First-principles data

CO2(ads) on β-Si3N4(0001), surface termination 6.0 OH/nm² + 6.0 NH/nm², molecular adsorption, coverage 0.67 nm⁻²
functional: r2SCAN+rVV10
remark: the surface is metastable, as it has a lower form
net Bader charge on the adsorbate: -0.01 e
vacuum level shift on adsorption: -0.07 eV

Al[CH3CH(CH2)CH3]3Br adsorbate on the Al-terminated Al3Ti(110) slab
functional: rev-vdW-DF2
net Bader charge on the adsorbate: -0.92 e
work function change on adsorption (one adsorbate per 1.87 nm²): 0.23 eV
highest harmonic wavenumber of the adsorbate: 3002 cm-1

3-hexyne adsorbed on TiN(111), with a full layer of O in the places of the next N, molecular adsorption, coverage 0.68 nm⁻²
functional: r2SCAN+rVV10
remark: an idealized termination; a bond of the surface opens
net Bader charge on the adsorbate: 0.15 e
work function change on adsorption: -1.58 eV

CH3C(CH2)CH2/W(110)
functional: rev-vdW-DF2
net Bader charge on the adsorbate: -0.97 e
work function change on adsorption (one adsorbate per 1.14 nm²): -0.66 eV
highest harmonic wavenumber of the adsorbate: 3004 cm-1